Computed values

Q: What does r²SCAN molecular dynamics give for the recoil ejection of HfF4 from the surface of fluorinated monoclinic HfO2(-111), with 18.3 F per nm², then modified (O replaced by 2 F: 2.3 per nm²) (outward-normal kick to the whole HfF4 group incl. shared ligands, 3 Hf-F and 2 F-Hf bonds to the surface, Hf 1.52 Å below the highest atom, 1.31 nm² cell, 0 K, single trajectory at 10.42 eV recoil) (remark: may be off, as the trajectory didn't conserve energy well)?
A: The net spin moment inside the atomic spheres of the HfF4 at 286.74 fs is 0.00 Bohr magnetons, the net spin moment inside the atomic spheres of the HfF4 at 398.74 fs is 0.00 Bohr magnetons and the net spin moment inside the atomic spheres of the HfF4 at 436.27 fs is 0.00 Bohr magnetons.